[r²SCAN] amorphous ternary oxide containing indium and zinc in a mole ratio of 1 to 1, Zn atom (bonded to 4 O; 3.51 Å from the defect) at an O vacancy with one H 2.2 Å away (charge -1; as H on metal; the missing O was bonded to 2 In and 1 Zn; the metals nearest to the vacant site are Zn at 1.7 Å, In at 1.7 Å, In at 1.9 Å, Zn at 3.1 Å and Zn at 3.5 Å) (remark: not checked against measurements; a learned potential made the glass; it may ionize in a larger cell; metals trap two of the electrons, and in HSE06 such forms are almost never as stable as charge +1; without the cell's charged background, about 0.2 eV higher per unit of positive charge; with the core hole its sign may differ): Zn 1s XPS binding energy shift (initial-state approximation) referenced to the mean of all Zn sites in the defect-free film = 0.02 eV, change in the atom's initial-state Zn 1s binding energy on introducing the defect = -0.04 eV
[r2SCAN ΔSCF] amorphous InGaZnO4 cooled from the melt at 3 K/ps, metal with a share of the trapped electrons at interstitial H (charge -1; with two electrons trapped on metals) (remark: not checked against measurements; a learned potential made the glass; most sites may ionize in a larger cell; some sites aren't minima in HSE06; most sites include a lasting rearrangement of the glass; most sites are probably less stable than at charge +1): dispersion (1 s.d.) of indium 3d core-level shifts among the 33 such sites occupied by indium = 0.31 eV
[r²SCAN] polar orthorhombic (Pca21) HfO2 with Y on 12.5% of the cation sites and compensating vacancies on 3.12% of the O sites, with the dopants filling adjacent cation planes in turn, normal to the polar phase's c axis, stress-free, Hf28Y4O62 cell, lowest unconstrained path found for polarization reversal in 32 formula units (remark: not checked against measurements; a more distorted form of the stress-free polar phase is lower): polarization switching barrier = 21.1 meV per formula unit
[r2SCAN-D4//ωB97X-D3(BJ)] gas-phase reaction SiCl(CH3)(OH)2 + H2O → SiCl(OH)3 + CH4 (remark: the same calculation in ωB97M-V missed its lab check on activation energies; a lower saddle may exist): Δ‡H at 298 K (singlet PES, referenced to separated reactants) = 135.6 kJ mol⁻¹